Computed values

1. Sr<sub>3</sub>Co<sub>2</sub>O<sub>4</sub>Cl<sub>2</sub>(1 0 1) surface (space group I4/mmm, #139), 7.6 Å thick: r2SCAN magnetic moment 0.5 μ_B/atom
2. InAl<sub>2</sub>B (space group C2/m, #12): LDA mean density of states in a window of roughly ±0.4 eV centred on E<sub>F</sub> 0.289 states/eV per atom
3. Zr2Ti2As4TeSe3 (space group C2): PET-OMAD-S (machine-learned potential) transverse sound velocity v<sub>t</sub> of the polycrystalline aggregate 2.985 km s⁻¹, Debye characteristic temperature from elastic data 366.4 K
4. YIrSi(0 1 0) surface (space group Pnma, #62), 6.3 Å thick: TASK mean density of states in a window of roughly ±0.2 eV centred on E<sub>F</sub> 0.491 states/eV per atom